Computed values

[RPBE//r2SCAN+rVV10] initially clean Ru(0001) after adsorption of 11.9 S atoms per nm², reaction S(g) → S(surface), periodic surface cell, 0.76 nm² in area (remark: r2SCAN+rVV10 missed its lab check; a rebuilt layer, which a real surface needn't reach): average ΔE of reaction over the coverage range from zero to the present coverage = -4.09 eV
[HSE06//r2SCAN+rVV10] Si(111):H with one H on every top-layer Si atom, after uptake of 2.6 HCl per nm², reaction HCl(g) → HCl(surface, split or whole), periodic surface cell, 1.15 nm² in area (remark: r2SCAN+rVV10 missed its lab check on metals; a rebuilt layer, which a real surface needn't reach): average ΔE of reaction over the coverage range from zero to the present coverage = -0.38 eV, mean energy change of the reaction on going from 1.7 nm⁻² to this coverage = -0.93 eV
[RPBE//r2SCAN+rVV10] hydroxylated monoclinic HfO2(-111), with 2.3 terminal OH and 2.3 bridging OH per nm², after adsorbing 6.1 HF per nm², reaction HF(g) → HF(surface, split or whole), 1.31 nm² cell (remark: not checked against measurements; a rebuilt layer, which a real surface needn't reach): average ΔE of reaction over the coverage range from zero to the present coverage = -1.11 eV, mean energy change of the reaction on going from 4.6 nm⁻² to this coverage = -0.77 eV
[rev-vdW-DF2//r2SCAN+rVV10] (0001) face of α-quartz (SiO2), originally adsorbate-free and capped by Si-O-Si bridges, with 7.0 × 10¹⁴ O atoms/cm² each replaced by 2 Cl, reaction O(surface) + Cl2(g) → 2 Cl(surface) + 1/2 O2(g), periodic surface cell, 1.44 nm² in area (remark: not checked against measurements; a rebuilt layer, which a real surface needn't reach): average ΔE of reaction over the coverage range from zero to the present coverage = 0.78 eV
[r2SCAN+rVV10] hydroxylated bixbyite In2O3(111) with a bridging OH coverage of 3.4 per nm², in which 1.1 OH per nm² have been replaced by F, reaction OH(surface) + 1/2 F2(g) → F(surface) + 1/2 O2(g) + 1/2 H2(g), periodic surface cell, 1.78 nm² in area (remark: not checked against measurements): average ΔE of reaction over the coverage range from zero to the present coverage = -0.73 eV
[rev-vdW-DF2//r2SCAN+rVV10] β-Si3N4(0001) with 6.0 F and 6.0 NH per nm², after replacing 0.7 N per nm² by 3 F each, reaction N(surface) + 3 HF(g) → 3 F(surface) + NH3(g), 1.50 nm² cell (remark: not checked against measurements; a rebuilt layer, which a real surface needn't reach): average ΔE of reaction over the coverage range from zero to the present coverage = -2.29 eV
[RPBE//r2SCAN+rVV10] initially bare monoclinic ZrO2(-111), after adsorbing 5.3 HF per nm², reaction HF(g) → HF(surface, split or whole), 1.33 nm² cell (remark: not checked against measurements; a rebuilt layer, which a real surface needn't reach): average ΔE of reaction over the coverage range from zero to the present coverage = -1.21 eV, mean energy change of the reaction on going from 3.0 nm⁻² to this coverage = -1.12 eV
[rev-vdW-DF2//r2SCAN+rVV10] initially clean Mo(110) after adsorption of 10.7 Cl atoms per nm², reaction Cl(g) → Cl(surface), periodic surface cell, 0.84 nm² in area (remark: r2SCAN+rVV10 missed its lab check): average ΔE of reaction over the coverage range from zero to the present coverage = -3.92 eV
[RPBE//r2SCAN+rVV10] initially clean Ge(100)-p(2×2) with buckled dimers after adsorption of 9.4 O atoms per nm², reaction H2O(g) → O(surface) + H2(g), periodic surface cell, 1.28 nm² in area (remark: r2SCAN+rVV10 missed its lab check on metals; a rebuilt layer, which a real surface needn't reach): average ΔE of reaction over the coverage range from zero to the present coverage = -0.01 eV
[r2SCAN+rVV10] AlN(10-10), with one OH on each top Al and one H on each top N, after adsorbing 6.5 HCl per nm², reaction HCl(g) → HCl(surface, split or whole), periodic surface cell, 0.93 nm² in area (remark: not checked against measurements; a rebuilt layer, which a real surface needn't reach; the starting surface has a lower form): average ΔE of reaction over the coverage range from zero to the present coverage = -1.29 eV, mean energy change of the reaction on going from 4.3 nm⁻² to this coverage = -1.40 eV
[r2SCAN+rVV10] initially clean Al(111) after adsorption of 7.3 O atoms per nm², reaction H2O(g) → O(surface) + H2(g), periodic surface cell, 0.83 nm² in area (remark: this method missed its lab check): average ΔE of reaction over the coverage range from zero to the present coverage = -2.40 eV
[RPA@PBEsol//r2SCAN+rVV10] initially bare Si0.5Ge0.5(100), with buckled dimers (p(2×2)), after adsorbing 0.8 HF per nm², reaction HF(g) → HF(surface, split or whole), periodic surface cell, 1.23 nm² in area (remark: r2SCAN+rVV10 missed its lab check on metals; one random arrangement of the alloy): average ΔE of reaction over the coverage range from zero to the present coverage = -2.45 eV